Calculated properties

[transition-state theory on rev-vdW-DF2//r²SCAN+rVV10] clean molybdenum (110) surface, reaction Mo(NMe2)4 → Mo(NMe2)3* + NMe2* (Mo(NMe2)4 = tetrakis(dimethylamido)molybdenum) at a full inhibitor layer of aniline (bound by aniline → C6H6N* + ½ H2; 2.6 per nm²), less one molecule per cell,, lateral cell area 1.54 nm², under 10 Pa of gas (remark: not checked against measurements; an unconfirmed saddle; its electronic state is in doubt; with estimated vibrations): log10 of the rate constant of the reaction from the adsorbed state in s⁻¹ (250 °C) = -2.0
[r²SCAN] GaAs (space group F-43m), under a constant hydrostatic pressure of 4 GPa, in shear on (111) along [11-2], other stresses relaxed, stress and strain counted from the hydrostatic state: strain normal to the plane (at 1.4% shear strain) = 0.0 %, strain normal to the plane (at 3.5% shear strain) = 0.0 %, strain normal to the plane (at 7% shear strain) = 0.1 %, strain normal to the plane (at 10.5% shear strain) = 0.1 %, strain normal to the plane (at 14% shear strain) = 0.1 %, strain normal to the plane (at 17.5% shear strain) = 0.1 %
[r²SCAN-D4//ωB97X-D3(BJ)] the reactant complex of the gas-phase ligand exchange RhCp(CO)2 + AlCl3 → RhCl(CO)2 + AlCpCl2, singlet (remark: not checked against measurements): enthalpy at 298 K relative to the separated reactants = -102.0 kJ/mol
[HSE06 on r²SCAN geometries] a-InGaO (In:Ga = 1:2), O atom (bonded to 4 In at 2.11 to 2.29 Å), defect-free quenched configuration #2 (remark: such values missed their lab check; a learned potential made the glass): quadrupole coupling C_Q of ¹⁷O = 2.57 MHz
[r²SCAN] w-AlN:Lu with Lu at 33.3% of cation sites, (0001)-oriented film at -1% biaxial strain, single Al₃₂Lu₁₆N₄₈ special quasirandom structure, lowest unconstrained polarization-switching path found for 48 formula units (remark: not checked against measurements): switching barrier = 49.3 meV per formula unit
[r²SCAN+rVV10] one adsorbed N atom on an Cu(110) substrate (remark: not checked against measurements): adsorption energy from the free atom (negative if bound) = -4.092 eV
[rev-vdW-DF2//r²SCAN+rVV10] GaP(110) surface without adsorbates, reaction Al (adatom) + Ga (top layer) → Al (top layer) + Ga (adatom) (an adatom's exchange into the top layer), periodic surface cell, 1.25 nm² (remark: not checked against measurements): reaction energy = -0.71 eV
[harmonic transition-state theory on rev-vdW-DF2] *CH₃C(C)CH → *CH₃C(C)C + *H over Ni(111) (remark: this method missed its lab check on barriers): log10 of the forward rate constant in s⁻¹ (200 °C) = 6.3, log10 of the forward rate constant in s⁻¹ (300 °C) = 7.5, log10 of the forward rate constant in s⁻¹ (400 °C) = 8.4, log10 of the backward rate constant in s⁻¹ (300 °C, per site at unit coverages) = 7.7
[scalar-relativistic PBE0] isolated system of one neutral manganese atom and one neutral thallium atom, lowest-energy state found, with respect to the isolated atoms (remark: not checked against measurements; lacks spin-orbit coupling, which matters here): interaction energy (1 Å apart) = 182.4 eV, interaction energy (1.1 Å apart) = 120.5 eV, interaction energy (1.2 Å apart) = 81.06 eV, interaction energy (1.3 Å apart) = 54.77 eV, interaction energy (1.4 Å apart) = 37.16 eV, interaction energy (1.5 Å apart) = 24.87 eV
[PBEsol on r²SCAN+rVV10 geometries] polar o-phase (Pca21) HfO₂ (010) film with 4 layers of metal ions and vacuum on both sides, c-axis polarization, substitution of 2 F for one O on both sides of the slab (2 per side, cell area 26 Å²) (remark: not checked against measurements): energy of the crystal that it was cut from relative to the bulk monoclinic (P21/c) phase = 60.0 meV per cation
[PBE0-D3(BJ)/SMD//B3LYP-D4] Si-Si scission by H2O(l) (Si model cluster: SiH₂(OH)-SiF₃), associative pathway in pure water, 3 extra explicit H2O (remark: this method missed its lab check): Gibbs energy barrier at 25 °C (largest rise from the reactants or any minimum reached first) = 52.8 kJ/mol, log10 of the Eyring rate per bond in s⁻¹ (25 °C, in pure water) = 3.5
[r²SCAN] amorphous multicomponent oxide with In, Ga and Zn cations in a mole ratio of 4:2:3, Ga atom (bonded to 4 O; to 5 O without the defect; 2.21 Å from the defect) at an O vacancy (charge +2; the missing O was bonded to 1 In, 2 Ga and 1 Zn; nearest metals In at 2.2 Å, Ga at 2.2 Å, Ga at 2.4 Å, Zn at 3.1 Å and Ga at 3.2 Å) (remark: not checked against measurements; a learned potential made the glass; the structure isn't a minimum in HSE06; without the cell's charged background, about 0.2 eV higher per unit of positive charge; with the core hole its sign may differ): initial-state Ga 1s binding-energy shift (relative to its element's mean in the defect-free film) = -0.18 eV, initial-state Ga 1s binding-energy shift (relative to the same atom without the defect) = 0.08 eV